{"formula": "AgCu", "sg": "P6/mmm, No. 191", "xc": "PBEsol", "B_0 [GPa]": 108}
{"formula": "Mg6SSe2Te3", "sg": "Pm", "xc": "r²SCAN", "ΔH_f [eV/atom]": -1.3}
{"formula": "AlNaCs₂F₆", "sg": "Fm-3m, No. 225", "xc": "vdW-DF-cx", "computed band gap [eV]": 7.2}
{"formula": "Cd₂BeO₃", "sg": "Imm2, No. 44", "xc": "HSE06", "computed E_g^dir [eV]": 1.952, "reciprocal of the direction-averaged inverse hole effective mass [mₑ]": 0.715}
{"formula": "L12 MnNi3", "sg": "Pm-3m", "expt.": "a = 3.59 Å (L1_2)", "xc": "r²SCAN", "a-axis length [Å]": 3.548, "crystal density [g cm⁻³]": 8.589, "average nearest-neighbour interatomic distance [Å]": 2.509, "distance from manganese to the closest atom in its first coordination shell [Å]": 2.509, "maximum distance from Mn to its first-shell neighbors [Å]": 2.509}
{"formula": "BaCu2Si2N", "sg": "I4/mmm", "xc": "vdW-DF3-opt2", "density of electronic states g(E) within roughly 0.2 eV on either side of the Fermi level [states/eV per atom]": 0.309, "isotropic shear modulus μ (Hill approximation) [GPa]": 47.63, "E_VRH [GPa]": 123.4, "second-order elastic constant C11 [GPa]": 157.1, "second-order elastic constant C12 [GPa]": 55.15, "second-order elastic constant C13 [GPa]": 68.55}
{"formula": "MgS2", "sg": "Pa-3", "case": "+1% biaxial strain in the (001) plane", "xc": "HSE06", "computed E_g^dir [eV]": 3.766}
{"formula": "CoIr5", "sg": "P4/mmm", "xc": "HSE06", "minimum optical phonon frequency ω_min at the Γ point (imaginary modes negative) [cm^-1]": 77.05}